## antiferrodistortive strontium titanate, ruthenium substituting for titanium (Ru_Ti), charge 0, spin 1, about C1 symmetry, nucleus: O with 1 Ti at 1.94 Å, 1 Ru at 1.99 Å and 4 Sr at 2.72 to 2.78 Å, 1.99 Å from the atom with the most spin
r²SCAN on HSE06 geometries results
remark: some of the distortion may be the host's own; in a test radical the isotropic part was over 25% off the all-electron value
isotropic ¹⁷O hyperfine coupling a: -2.95 MHz
axial ¹⁷O hyperfine coupling b (A∥ = a + 2b): -4.17 MHz